According to PBEsol ΔSCF on r2SCAN+rVV10 geometries, a surface O atom (bonded to Zr, and to Zr of the adsorbate; 0.3 Å above the adsorbate-free surface's top heavy atom) beside the adsorbed product of the step (O)2Zr(C5H5)(NMe2)* + H2O → (O)2Zr(C5H5)(OH)* + HNMe2 (earlier: ZrCp(NMe2)3 binds at O-H and loses NMe2 as HNMe2, then the grafted group loses NMe2 as HNMe2 to another O-H) on hydroxyl-covered monoclinic ZrO2(-111) with a bridging OH density of 4.5 × 10¹⁴ cm⁻² (coverage 0.75 per nm²) (remark: its lab check passed, but had no case like this; the product may have lower forms) has a core-level O 1s binding energy (from the vacuum level of the adsorbate-free surface, calibrated to one measured line) of 534.19 eV and a core-level O 1s binding-energy shift (relative to the substrate's own line) of -0.64 eV.